Simulation summary

According to r2SCAN+rVV10, the GaAs(110)-supported Al_6 cluster (bare support) (most stable isomer not lying flat on the surface) has a shortest Al-Al bond length in the cluster of 2.57 Å, a nearest-neighbor distance to a surface As atom of 2.49 Å, an overall charge state of the cluster from Bader charge analysis of 3.85 e, a cluster net spin magnetic moment from Hirshfeld analysis of 0.0 μB and a cluster–support adhesion energy, E_adh (gas-phase cluster fixed in the adsorbed geometry as reference, positive for binding) of 7.12 eV.
At the r2SCAN+rVV10 level, a 3-atom Al cluster on bare GaN(10-10) (lowest flat-lying form) (remark: the program warned about an electronic state) shows a shortest Al-Al bond length in the cluster of 2.65 Å, a nearest-neighbor distance to a surface N atom of 1.94 Å, a cluster net spin magnetic moment from Hirshfeld analysis of 0.5 μB and a cluster–support adhesion energy, E_adh (gas-phase cluster fixed in the adsorbed geometry as reference, positive for binding) of 7.13 eV.
At the r2SCAN+rVV10 level, a cluster of 2 Al atoms on the bare (0001) surface of α-Al₂O₃ (most stable isomer lying flat on the surface) shows a shortest Al-Al bond length in the cluster of 2.81 Å, a nearest-neighbor distance to a surface O atom of 1.94 Å, an overall charge state of the cluster from Bader charge analysis of 1.30 e, a cluster net spin magnetic moment from Hirshfeld analysis of 0.0 μB and a cluster–support adhesion energy, E_adh (gas-phase cluster fixed in the adsorbed geometry as reference, positive for binding) of 3.72 eV.
At the r2SCAN+rVV10 level, a 6-atom Al cluster on bare Ge(100), with buckled dimers (p(2×2)) (lowest heaped or upright form) (remark: an atom lies within the surface) shows a shortest Al-Al bond length in the cluster of 2.58 Å, a nearest-neighbor distance to a surface Ge atom of 2.51 Å, a cluster net spin magnetic moment from Hirshfeld analysis of 0.0 μB and a cluster–support adhesion energy, E_adh (gas-phase cluster fixed in the adsorbed geometry as reference, positive for binding) of 9.51 eV.
At the r2SCAN+rVV10 level, Al6/Pt(111) (most stable isomer not lying flat on the surface) shows a shortest Al-Al bond length in the cluster of 2.61 Å, a nearest-neighbor distance to a surface Pt atom of 2.37 Å, an overall charge state of the cluster from Bader charge analysis of 6.73 e, a cluster net spin magnetic moment from Hirshfeld analysis of 0.4 μB and a cluster–support adhesion energy, E_adh (gas-phase cluster fixed in the adsorbed geometry as reference, positive for binding) of 19.27 eV.
According to r2SCAN+rVV10, the MgO(100)-supported Al_3 cluster (bare support) (most stable isomer lying flat on the surface) has a shortest Al-Al bond length in the cluster of 2.65 Å, a nearest-neighbor distance to a surface O atom of 1.95 Å, an overall charge state of the cluster from Bader charge analysis of 0.35 e, a cluster net spin magnetic moment from Hirshfeld analysis of 0.7 μB and a cluster–support adhesion energy, E_adh (gas-phase cluster fixed in the adsorbed geometry as reference, positive for binding) of 3.18 eV.
At the r2SCAN+rVV10 level, Al_2 supported on the 0.25 ML (2×2) phase of hcp-bound O on Ru(0001) (most stable isomer lying flat on the surface) (remark: the slab's magnetism may be an artefact) shows a shortest Al-Al bond length in the cluster of 2.61 Å, a nearest-neighbor distance to a surface O atom of 1.83 Å, an overall charge state of the cluster from Bader charge analysis of 2.24 e, a cluster net spin magnetic moment from Hirshfeld analysis of 0.0 μB and a cluster–support adhesion energy, E_adh (gas-phase cluster fixed in the adsorbed geometry as reference, positive for binding) of 6.56 eV.
At the r2SCAN+rVV10 level, a 2-atom Al cluster on Cu(111) (lowest flat-lying form) shows a shortest Al-Al bond length in the cluster of 2.64 Å, a nearest-neighbor distance to a surface Cu atom of 2.40 Å, an overall charge state of the cluster from Bader charge analysis of 1.52 e, a cluster net spin magnetic moment from Hirshfeld analysis of 0.0 μB and a cluster–support adhesion energy, E_adh (gas-phase cluster fixed in the adsorbed geometry as reference, positive for binding) of 5.34 eV.
At the r2SCAN+rVV10 level, a 6-atom Al cluster on bare W-terminated WC(0001) (most stable isomer not lying flat on the surface) (remark: the heaped form may be barely stable, or a saddle) shows a shortest Al-Al bond length in the cluster of 2.57 Å, a nearest-neighbor distance to a surface W atom of 2.57 Å, a cluster net spin magnetic moment from Hirshfeld analysis of 0.0 μB and a cluster–support adhesion energy, E_adh (gas-phase cluster fixed in the adsorbed geometry as reference, positive for binding) of 12.15 eV.
According to r2SCAN+rVV10, graphene with an adsorbed Al_3 cluster (most stable isomer lying flat on the surface) has a shortest Al-Al bond length in the cluster of 2.65 Å, a nearest-neighbor distance to a surface C atom of 2.50 Å, an overall charge state of the cluster from Bader charge analysis of 1.03 e, a cluster net spin magnetic moment from Hirshfeld analysis of 0.2 μB and a cluster–support adhesion energy, E_adh (gas-phase cluster fixed in the adsorbed geometry as reference, positive for binding) of 0.27 eV.
According to PBEsol, a 2-atom Al cluster on θ-TaN(0001), with a full layer of NH in the places of the next N (lowest heaped or upright form) (remark: an idealized termination) has a shortest Al-Al bond length in the cluster of 2.63 Å, a nearest-neighbor distance to a surface N atom of 1.91 Å, an overall charge state of the cluster from Bader charge analysis of 1.63 e, a cluster net spin magnetic moment from Hirshfeld analysis of 0.0 μB and a cluster–support adhesion energy, E_adh (gas-phase cluster fixed in the adsorbed geometry as reference, positive for binding) of 3.89 eV.
According to r2SCAN+rVV10, Al_4 supported on CH₃-passivated Si(111), every top-layer Si atom capped by a single CH₃ (most stable isomer lying flat on the surface) has a shortest Al-Al bond length in the cluster of 2.54 Å, a nearest-neighbor distance to a surface H atom of 3.34 Å, an overall charge state of the cluster from Bader charge analysis of 0.06 e, a cluster net spin magnetic moment from Hirshfeld analysis of 2.0 μB and a cluster–support adhesion energy, E_adh (gas-phase cluster fixed in the adsorbed geometry as reference, positive for binding) of 0.37 eV.
According to r2SCAN+rVV10, Al4/Ir(111) (most stable isomer not lying flat on the surface) has a shortest Al-Al bond length in the cluster of 2.55 Å, a nearest-neighbor distance to a surface Ir atom of 2.45 Å, a cluster net spin magnetic moment from Hirshfeld analysis of 0.0 μB and a cluster–support adhesion energy, E_adh (gas-phase cluster fixed in the adsorbed geometry as reference, positive for binding) of 11.94 eV.
According to r2SCAN+rVV10, Al3/Ta(110) (most stable isomer lying flat on the surface) has a shortest Al-Al bond length in the cluster of 2.61 Å, a nearest-neighbor distance to a surface Ta atom of 2.67 Å, an overall charge state of the cluster from Bader charge analysis of 0.03 e, a cluster net spin magnetic moment from Hirshfeld analysis of 0.0 μB and a cluster–support adhesion energy, E_adh (gas-phase cluster fixed in the adsorbed geometry as reference, positive for binding) of 8.59 eV.
According to r2SCAN+rVV10, a 3-atom Al cluster on W(110) (lowest flat-lying form) has a shortest Al-Al bond length in the cluster of 2.65 Å, a nearest-neighbor distance to a surface W atom of 2.60 Å, an overall charge state of the cluster from Bader charge analysis of 2.06 e, a cluster net spin magnetic moment from Hirshfeld analysis of 0.0 μB and a cluster–support adhesion energy, E_adh (gas-phase cluster fixed in the adsorbed geometry as reference, positive for binding) of 9.66 eV.
At the PBEsol level, a 6-atom aluminum cluster on the bare (001) face of β-Mo₂N (most stable isomer lying flat on the surface) shows a shortest Al-Al bond length in the cluster of 2.91 Å, a nearest-neighbor distance to a surface N atom of 1.94 Å, an overall charge state of the cluster from Bader charge analysis of 3.63 e, a cluster net spin magnetic moment from Hirshfeld analysis of 0.0 μB and a cluster–support adhesion energy, E_adh (gas-phase cluster fixed in the adsorbed geometry as reference, positive for binding) of 16.49 eV.
At the r2SCAN+rVV10 level, Al_2 cluster on monolayer WS₂ (most stable isomer lying flat on the surface) shows a shortest Al-Al bond length in the cluster of 2.73 Å, a nearest-neighbor distance to a surface S atom of 2.42 Å, an overall charge state of the cluster from Bader charge analysis of 0.90 e, a cluster net spin magnetic moment from Hirshfeld analysis of 1.1 μB and a cluster–support adhesion energy, E_adh (gas-phase cluster fixed in the adsorbed geometry as reference, positive for binding) of 1.30 eV.
According to r2SCAN+rVV10, a 6-atom Al cluster on α-cristobalite SiO2(101) with 4.9 F per nm² (lowest flat-lying form) (remark: the flat form isn't level) has a shortest Al-Al bond length in the cluster of 2.48 Å, a nearest-neighbor distance to a surface F atom of 3.02 Å, a cluster net spin magnetic moment from Hirshfeld analysis of 0.1 μB and a cluster–support adhesion energy, E_adh (gas-phase cluster fixed in the adsorbed geometry as reference, positive for binding) of 0.47 eV.
According to r2SCAN+rVV10, a cluster of 4 Al atoms on TiN(111) where the next N layer is replaced in full by NH (most stable isomer lying flat on the surface) (remark: an idealized termination) has a shortest Al-Al bond length in the cluster of 2.92 Å, a nearest-neighbor distance to a surface N atom of 1.92 Å, an overall charge state of the cluster from Bader charge analysis of 6.02 e, a cluster net spin magnetic moment from Hirshfeld analysis of 0.0 μB and a cluster–support adhesion energy, E_adh (gas-phase cluster fixed in the adsorbed geometry as reference, positive for binding) of 8.32 eV.
According to r2SCAN+rVV10, the ZrN(100)-supported Al_5 cluster (bare support) (most stable isomer lying flat on the surface) has a shortest Al-Al bond length in the cluster of 3.02 Å, a nearest-neighbor distance to a surface N atom of 1.99 Å, an overall charge state of the cluster from Bader charge analysis of 0.96 e, a cluster net spin magnetic moment from Hirshfeld analysis of 0.0 μB and a cluster–support adhesion energy, E_adh (gas-phase cluster fixed in the adsorbed geometry as reference, positive for binding) of 12.15 eV.
At the r2SCAN+rVV10 level, Al_6/1T-PtSe₂ (monolayer) (most stable isomer not lying flat on the surface) shows a shortest Al-Al bond length in the cluster of 2.54 Å, a nearest-neighbor distance to a surface Se atom of 2.44 Å, an overall charge state of the cluster from Bader charge analysis of 4.59 e, a cluster net spin magnetic moment from Hirshfeld analysis of 0.0 μB and a cluster–support adhesion energy, E_adh (gas-phase cluster fixed in the adsorbed geometry as reference, positive for binding) of 5.47 eV.
At the r2SCAN+rVV10 level, a 3-atom Al cluster on single-layer hexagonal BN (most stable isomer not lying flat on the surface) shows a shortest Al-Al bond length in the cluster of 2.49 Å, a nearest-neighbor distance to a surface N atom of 3.23 Å, an overall charge state of the cluster from Bader charge analysis of 0.05 e, a cluster net spin magnetic moment from Hirshfeld analysis of 0.8 μB and a cluster–support adhesion energy, E_adh (gas-phase cluster fixed in the adsorbed geometry as reference, positive for binding) of 0.38 eV.
According to PBEsol, 6-atom Al cluster on clean W₂N(001) in the tetragonal β-Mo₂N structure type (most stable isomer lying flat on the surface) (remark: the surface is metastable, as it has a lower form) has a shortest Al-Al bond length in the cluster of 2.94 Å, a nearest-neighbor distance to a surface N atom of 1.94 Å, an overall charge state of the cluster from Bader charge analysis of 4.52 e, a cluster net spin magnetic moment from Hirshfeld analysis of 0.0 μB and a cluster–support adhesion energy, E_adh (gas-phase cluster fixed in the adsorbed geometry as reference, positive for binding) of 17.40 eV.